DFT results

According to DFT (PBEsol), zinc-blende cadmium oxide(110) surface (9.0 Å film) has a mean distance to the nearest neighbour of 2.145 Å, a distance between the film's outermost nuclei of 7.233 Å and a shortest distance between two atoms of 2.081 Å.
According to PBE+D3(BJ), a sheet of Hf2ZrS5Te in Cm (1 layer) has a mean distance to the nearest neighbour of 2.570 Å, a height between the outermost atoms of 3.420 Å, a lattice constant a of 3.667 Å and a lattice constant b of 19.06 Å.
At the DFT (PBEsol) level, AsGa$_{3}$P$_{2}$(100) surface in Imm2 (3.9 Å film) shows a mean distance to the nearest neighbour of 2.310 Å, a distance between the film's outermost nuclei of 2.632 Å and a shortest distance between two atoms of 2.286 Å.
According to DFT (r2SCAN), the (11-20) surface of Al2Cu in P-3m1 (7.1 Å film) has a mean distance to the nearest neighbour of 2.476 Å, a distance between the film's outermost nuclei of 5.574 Å and a shortest distance between two atoms of 2.439 Å.
According to DFT (PBEsol), the (100) surface of HfNiGe2 in Pmn21 (5.8 Å film) has a mean distance to the nearest neighbour of 2.507 Å, a distance between the film's outermost nuclei of 4.420 Å and a shortest distance between two atoms of 2.334 Å.
According to DFT (PBE), C49 titanium disilicide(001) surface in Cmcm (5.4 Å film) has a mean distance to the nearest neighbour of 2.490 Å, a distance between the film's outermost nuclei of 3.784 Å and a shortest distance between two atoms of 2.375 Å.
At the DFT (PBEsol) level, the (010) surface of VWSi4 in Cmmm (11.7 Å film) shows a mean distance to the nearest neighbour of 2.523 Å, a distance between the film's outermost nuclei of 10.20 Å and a shortest distance between two atoms of 2.486 Å.
According to DFT (PBEsol), orthorhombic platinum silicide(010) surface (7.2 Å film) has a mean distance to the nearest neighbour of 2.370 Å, a distance between the film's outermost nuclei of 5.372 Å and a shortest distance between two atoms of 2.343 Å.
According to DFT (PBEsol), the (010) surface of Ni2GeSi in Pmn21 (15.7 Å film) has a mean distance to the nearest neighbour of 2.299 Å, a distance between the film's outermost nuclei of 14.86 Å and a shortest distance between two atoms of 2.243 Å.
According to PBE+D3(BJ), a sheet of InTe in R3m (3 layers) has a mean distance to the nearest neighbour of 2.825 Å, a height between the outermost atoms of 22.97 Å and a mean spacing of the layers of 8.689 Å.
According to DFT (PBE), high-temperature lanthanum borate(010) surface (5.1 Å film) has a mean distance to the nearest neighbour of 1.564 Å, a distance between the film's outermost nuclei of 4.621 Å and a shortest distance between two atoms of 1.344 Å.
At the DFT (LDA) level, a slab cut parallel to the (0001) plane of silicon nitride (about 7 Å thick, with As for the outermost N) shows a mean distance to the nearest neighbour of 1.779 Å, a height between the outermost atoms of 8.223 Å and a distance from a replaced site to the nearest atom of the rest of the film of 2.788 Å.
At the DFT (r2SCAN) level, cesium triiodide(001) surface in Pnma (5.2 Å film) shows a mean distance to the nearest neighbour of 3.162 Å, a distance between the film's outermost nuclei of 5.176 Å and a shortest distance between two atoms of 2.874 Å.
At the DFT (PBEsol) level, rutile-type zirconium dioxide(001) surface in P4$_{2}$/mnm (4.9 Å film) shows a mean distance to the nearest neighbour of 2.002 Å, a distance between the film's outermost nuclei of 3.096 Å and a shortest distance between two atoms of 1.987 Å.
At the DFT (PBEsol) level, a (111) film of Ag3Au (about 9 Å thick, with Sn for the outermost Au) shows a mean distance to the nearest neighbour of 2.860 Å, a height between the outermost atoms of 7.517 Å and a distance from a replaced site to the nearest atom of the rest of the film of 2.878 Å.
According to PBE+D3(BJ), a 2D sheet of Mo$_{2}$S$_{2}$SeTe in Pm (2 layers) has a mean distance to the nearest neighbour of 2.475 Å, a height between the outermost atoms of 10.05 Å and a mean spacing of the layers of 6.511 Å.
According to DFT (PBE), the (101) surface of Ni2B in I4/mcm (4.9 Å film) has a mean distance to the nearest neighbour of 2.048 Å, a distance between the film's outermost nuclei of 3.537 Å and a shortest distance between two atoms of 2.046 Å.
At the DFT (PBEsol) level, the (100) surface of TaP2 in C2/m (15.4 Å film) shows a mean distance to the nearest neighbour of 2.419 Å, a distance between the film's outermost nuclei of 13.79 Å and a shortest distance between two atoms of 2.203 Å.
At the DFT (PBEsol) level, a (110) slab of IrCoAl$_{2}$ intermetallic in Fm$\bar{3}$m (4.1 Å film) shows a mean distance to the nearest neighbour of 2.514 Å, a distance between the film's outermost nuclei of 2.225 Å and a shortest distance between two atoms of 2.509 Å.
At the PBE+D3(BJ) level, a 2D sheet of NbSnS$_{4}$ (niobium tin sulfide) in P2/m (2 layers) shows a mean distance to the nearest neighbour of 2.476 Å, a height between the outermost atoms of 8.608 Å and a mean spacing of the layers of 5.642 Å.
According to rev-vdW-DF2, a 2D sheet of α-germanium monosulfide (2 layers) has a mean distance to the nearest neighbour of 2.437 Å, a height between the outermost atoms of 7.878 Å and a mean spacing of the layers of 5.257 Å.
At the DFT (PBEsol) level, a (010) slab of HfTiSi$_{2}$ (hafnium titanium silicide) in Pmc2$_{1}$ (5.1 Å film) shows a mean distance to the nearest neighbour of 2.499 Å, a distance between the film's outermost nuclei of 4.263 Å and a shortest distance between two atoms of 2.380 Å.
According to DFT (r2SCAN), a (11$\bar{2}$0) slab of Cd$_{4}$HgS$_{5}$ (cadmium mercury sulfide) in R3m (4.1 Å film) has a mean distance to the nearest neighbour of 2.465 Å, a distance between the film's outermost nuclei of 2.522 Å and a shortest distance between two atoms of 2.455 Å.
At the DFT (r2SCAN) level, cubic double perovskite BYNO(110) surface (8.9 Å film) shows a mean distance to the nearest neighbour of 2.153 Å, a distance between the film's outermost nuclei of 8.520 Å and a shortest distance between two atoms of 1.837 Å.